First-principles data

| Crystal | Case | Method | Remark | Result |
|---|---|---|---|---|
| H-terminated GaN(0001)-(2×2) with N adatoms | neutral Sb atom on N's site, 1.05 nm² slab cell | rev-vdW-DF2//r²SCAN+rVV10 | r2SCAN+rVV10 missed its lab check; includes a rearrangement of the surface | E$_{seg}$(L6→adatom), negative for favourable segregation -5.56 eV; segregation energy from the sixth atomic layer to the second atomic layer, negative if favourable -6.17 eV; segregation energy from the sixth to the fourth atomic layer, negative if favourable -0.51 eV |
| clean Ge(111)-(2×2) adatom reconstruction | neutral S atom on Ge's site, 1.66 nm² slab cell | rev-vdW-DF2//r²SCAN+rVV10 | r2SCAN+rVV10 missed its lab check; the dopant has lost some of that site's bonds | E$_{seg}$(L6→adatom), negative for favourable segregation -1.32 eV |
| clean Ga-adatom GaN(000-1)-(2×2) surface | neutral Y atom on Ga's site, 1.05 nm² slab cell | RPBE//r²SCAN+rVV10 | r2SCAN+rVV10 missed its lab check | E$_{seg}$(L6→adatom), negative for favourable segregation -2.71 eV; segregation energy from the sixth atomic layer to the second atomic layer, negative if favourable -2.13 eV; segregation energy from the sixth to the fourth atomic layer, negative if favourable -0.12 eV |